Calculated properties

Cd3Sc2O6 in C2/m
functional: r2SCAN
ρ$_{calc}$: 6.03 g/cm3
formation energy ΔE$_{cp}$ relative to the most competing phases: 95 meV per atom
cohesion energy: 4.92 eV atom⁻¹